| Crystal | Space group | System | Theory | Remark | Result |
|---|---|---|---|---|---|
| TS1 along the solution-phase (water) Si-Si bond-cleavage path of Si(OH)3-SiH2SiH3, a Si cluster model, by the HF2⁻ ion | - | 3 further explicit waters, etchant at 1 mol/L, associative path; at this point: Si-F forms | B3LYP-D4/C-PCM | - | Si-Si bond distance (bond to the leaving group) 2.328 Å; abs(ν_imag) 144 1/cm; Si···F distance for the bond being formed 2.329 Å; forming bond–leaving group bond angle 76 deg |
| amorphous indium gallium zinc oxide with an atomic ratio of In:Ga:Zn = 1:3:2 | - | Ga atom (bonded to 5 O; 3.57 Å from the defect) at an O vacancy (charge +2; the missing O was bonded to 3 Ga and 1 Zn; nearest metals Ga at 2.1 Å, Ga at 2.3 Å, Ga at 2.3 Å, Zn at 2.4 Å and Ga at 3.0 Å) | LAK on r²SCAN geometries | such values missed their lab check; a learned potential made the glass | ⁷¹Ga QCC (C_Q) -5.3 MHz |
| reaction Ti(N(CH3)2)2Cl2* → Ti(N(CH3)2)Cl2* + N(CH3)2* on Si/Ti-terminated C54-TiSi2(131) (axes a < b < c) | - | - | optB88-vdW//rev-vdW-DF2 | this method puts whole depositions too far uphill | ΔE of reaction with adsorbates at infinite separation -0.86 eV |
| a-In-Ga-O (cation ratio In:Ga = 1:2) | - | Ga atom (bonded to 4 O; 3.91 Å from the defect) at an O vacancy holding one H (charge +1; as H on metal; the missing O was bonded to 1 In and 2 Ga; nearest metals Ga at 1.9 Å, In at 2.2 Å, Ga at 2.3 Å, Ga at 3.1 Å and Ga at 3.7 Å) | r²SCAN | not checked against measurements; a learned potential made the glass; without the cell's charged background, about 0.2 eV higher per unit of positive charge; with the core hole its sign may differ | initial-state chemical shift of the Ga 1s binding energy from its mean in the defect-free film 0.24 eV; initial-state Ga 1s core-level binding energy shift relative to the same atom in the defect-free structure 0.03 eV |
| GaInO4Zn | No. 10 | complex formed by an indium vacancy and a silicon-on-gallium substitution, cations ordered, In site, first shell of 6 O with mean distance 2.19 Å, m_tot = 1 μB at q = -1 and 0 μB at q = -2 | r²SCAN | such barriers missed their lab check, and real ones can be far lower | classical barrier to electron trapping by the defect in charge state -1, from configuration-coordinate curves 0.43 eV |
| anatase O2Ti | No. 141 | cobalt-on-titanium substitution, charge +2, spin 3/2, about C1 symmetry, nucleus: O with 1 Co at 1.85 Å and 2 Ti at 1.97 Å, 1.85 Å from the atom with the most spin | r²SCAN on HSE06 geometries | a lower, rearranged state exists; in a test radical the isotropic part was over 25% off the all-electron value | ¹⁷O isotropic hyperfine coupling constant -4.01 MHz; ¹⁷O anisotropic hfi parameter (A∥ − a)/2 2.84 MHz |
| diamond-cubic Ge | Fd-3m | Pt on Ge's site, at the measured lattice, charge +1, spin 1/2, about C3v symmetry, nucleus: Ge with 1 Pt at 2.41 Å and 3 Ge at 2.46 Å, 2.41 Å from the atom with the most spin | r²SCAN on HSE06 geometries | sensitive to the k-mesh; rough, as it's sensitive to the k-mesh; the isotropic part lacks core polarization | isotropic hyperfine coupling A_iso of the ⁷³Ge nucleus -65.0 MHz; ⁷³Ge anisotropic hf coupling A_aniso (A∥ = A_iso + 2A_aniso) -9.32 MHz |
| hexagonal La2O3 | P-3m1 | N on O's site next to Sr on La's site, charge +3, at a 4-fold site of O, C1 but nearly Cs symmetry, local vibrational mode: the highest of 3 | RPBE at r²SCAN's lattice | its lab check passed, but had no case like this | harmonic frequency ω 1043 1/cm |
| HfO4Zr | No. 7 | complex formed by a hydrogen interstitial and an oxygen vacancy, on the O sublattice with 2 Hf and 1 Zr neighbours, average bond length 2.11 Å, total magnetization 1 μB for q = +2 and 0 μB for q = +1, in a metastable structure at q = +1 | HSE06 | one charge is never the lowest (negative U); the pair isn't bound at some charges; the host also self-traps holes; such values missed their lab check | luminescence band width at 0 K for capture of a hole by the defect with charge +1 0.48 eV |
| rutile SnO2 | P42/mnm | Al on Sn's site next to Al on Sn's site, in its lowest form at each charge | DD-r²SCAN | the pair may not be bound; not checked against measurements | lowest principal elastic dipole moment at charge -2 and EF = Ev (positive sign: defect expands the lattice) -27.6 eV; intermediate principal double-force moment of the defect (elastic dipole, positive = expansive), charge -2, Fermi level at the top of the valence band -17.8 eV; largest elastic dipole eigenvalue at charge -2, Fermi energy at the valence-band maximum (positive if the lattice expands) -16.8 eV |
| ScCp2Cl adsorbed on Al/Sc-terminated Al3Sc(111) precovered with 6.9 CH3 per nm² | - | 2.03 nm² cell | RPBE//rev-vdW-DF2 | the same calculation in rev-vdW-DF2 missed its lab check on clean surfaces | adsorption energy, with more negative values meaning stronger binding 0.53 eV |
| hydroxyl-terminated α-Al2O3(0001) (15.3 μ-OH/nm²) | - | band of the O-H stretch of OH bonded to two Al (2 modes per cell) at the reacting site after the step O-SiMe3* + ZnEt2 → O-ZnEt* + SiMe3Et (earlier: SiMe3(NMe2) binds at O-H and loses NMe2 as HNMe2), A_cell = 1.4 nm² | r²SCAN+rVV10 | such values missed their lab check in r2SCAN+rVV10; the product may have lower forms | ω_harm (intensity-weighted mean) 3870 1/cm; Morse-estimated fundamental ν01 3682 1/cm; harmonic vibrational frequency upon H-to-D isotopic substitution 2817 1/cm |
| IrH(CO)4 adsorbed on NH-precovered Ir(111) with 5.8 NH per nm² | - | lateral cell area: 1.03 nm² | r²SCAN+rVV10//rev-vdW-DF2 | the same calculation in rev-vdW-DF2 missed its lab check on clean surfaces; the layer rearranges into a higher form than its reference, and a lower one may exist; an adsorbed state may be short-lived | adsorption energy, with more negative values meaning stronger binding -3.38 eV |
| tantalum-doped 2H-MoS2 (P63/mmc) at a doping level of 5.8×10²⁰ atoms/cm³ (3.12% Mo-site substitution) | - | ordered uncharged dopants in a bulk layered crystal, r2SCAN+rVV10-optimized lattice of the undoped material, spin-orbit effects ignored | LAK on r²SCAN+rVV10 geometries | not checked against measurements | EC,K − E_CBM (undoped host) 0.038 eV; change on doping in the energy of the conduction valley at K relative to the band edge 0.006 eV |
| lutetium-doped HfO2, antipolar orthorhombic phase (Pbca), 6.25% of cation sites doped, 1.56% of oxygen sites vacant as compensation | - | film constrained in plane to the (111) net of the polar phase, biaxially strained by -2%, own lowest-energy orientation, alloy modeled by one Hf30Lu2O63 SQS | r²SCAN+rVV10 | - | effective coordination number of Lu 6.4; average bond length lav of Lu 2.195 Å; effective coordination number of Hf 6.7; average bond length lav of Hf 2.117 Å; effective coordination number of O 3.4; average bond length lav of O 2.119 Å |
| amorphous In-Ga oxide (In:Ga = 3:1) | - | O atom (bonded to 4 In; 2.88 Å from the defect) at interstitial H (charge -1; as a hydroxyl; nearest metals In at 2.6 Å, In at 2.6 Å, In at 2.7 Å, In at 2.7 Å and In at 3.1 Å) | r²SCAN | not checked against measurements; a learned potential made the glass; metals trap two of the electrons, and in HSE06 such forms are almost never as stable as charge +1; includes a lasting rearrangement of the glass; without the cell's charged background, about 0.2 eV higher per unit of positive charge; with the core hole its sign may differ | initial-state chemical shift of the O 1s binding energy from its mean in the defect-free film -0.36 eV; initial-state O 1s core-level binding energy shift relative to the same atom in the defect-free structure 0.06 eV |
| cubic O3Y2 | No. 206 | complex formed by a nitrogen-on-oxygen substitution and a calcium-on-yttrium substitution, charge +2, spin 1, on the Y site with 6 O at a mean 2.28 Å, about C1 symmetry, nucleus: Y with 5 O at 2.16 to 2.31 Å and 1 N at 2.70 Å, 2.7 Å from the atom with the most spin | HSE06 | - | spin density integrated over the atom's Voronoi cell 0.012 electrons; PAW-sphere s spin population of the atom 0.001 electrons; p-projected spin magnetization within the atom's PAW sphere 0.008 electrons; integrated d spin density inside the atomic PAW sphere 0.005 electrons; Nf↑ − Nf↓ in the atom's PAW sphere 0.002 electrons |
| Zr single atom on defective free-standing 1H-MoTe2 monolayer with one missing Mo atom | - | at the relaxed adatom position | r²SCAN+rVV10 | this method missed its lab check | atom-to-midplane distance of the sheet 3.15 Å |
| hexagonal BN | - | nitrogen-on-boron antisite, at the measured lattice, charge +1, spin 1/2, about D3h symmetry, nucleus: N with 3 B at 1.42 to 1.46 Å, 2.89 Å from the atom with the most spin, mean of 3 alike | r²SCAN on HSE06 geometries | - | ¹⁴N NQCC 0.13 MHz; spin density integrated over the atom's Voronoi cell 0.026 electrons |
| decomposition of CH3C(C)NCCHN* to CH3C(C)NC* + HCN* on I-covered Al/Co-terminated CoAl(110) at 2.2 I/nm² | - | lateral cell area: 0.91 nm² | RPBE//rev-vdW-DF2 | the barrier may be too high, as the path starts above the reactants' lowest state; the program warned about an electronic state | activation barrier relative to the adsorbed reactant 1.28 eV; Ea,rev (from separately adsorbed products) 1.97 eV; ETS(covered) − ETS(clean), both relative to the gas phase 0.27 eV |
| amorphous indium gallium zinc oxide with an atomic ratio of In:Ga:Zn = 1:3:6 | - | O atom (bonded to 1 In, 1 Ga and 1 Zn at 1.83 to 2.06 Å), defect-free quenched configuration #5 | HSE06 on r²SCAN geometries | such values missed their lab check; a learned potential made the glass | ¹⁷O quadrupolar coupling constant C_Q 3.54 MHz |
| amorphous In-Ga-Zn oxide (In:Ga:Zn = 2:1:2) | - | In atom (bonded to 5 O; 3.37 Å from the defect) at an O vacancy (charge 0; the missing O was bonded to 2 Ga and 1 Zn; nearest metals Ga at 1.3 Å, Zn at 1.9 Å, Ga at 2.7 Å, Zn at 2.8 Å and In at 3.4 Å) | LAK on r²SCAN geometries | such values missed their lab check, which had only other elements; a learned potential made the glass; includes a lasting rearrangement of the glass | ¹¹⁵In nuclear quadrupole coupling constant (C_Q) -178 MHz |
| α-quartz SiO2(0001) with 9.7 geminal silanols per nm² | - | ordered monolayer of the aminosilane C10H16F9NSi (O-H* + R-SiMe2(NMe2) → O-SiMe2R* + HNMe2, R = 1H,1H,2H,2H-perfluorohexyl), 3.25 molecules per nm², 2 per cell | rev-vdW-DF2 | not checked against measurements | SAM formation energy per molecule vs the unfunctionalized surface and gas-phase precursor (negative if exothermic) -0.25 eV; energy change per unit area on reaction of the gas with the uncoated surface (negative if energy is released) -0.8 eV/nm² |
| HfO2(001) (monoclinic, hydroxylated, bridging OH at 7.6 nm⁻²) | - | F atom (bonded to H, and to Hf of the surface; donating an H bond to O) of intact adsorbed HF, surface coverage 0.95 nm⁻² | PBEsol ΔSCF on r²SCAN+rVV10 geometries | not checked against measurements; at best metastable, as a reacted form is lower | EB(F 1s) − EB(F 1s, F bonded to H in HF gas) -3.12 eV |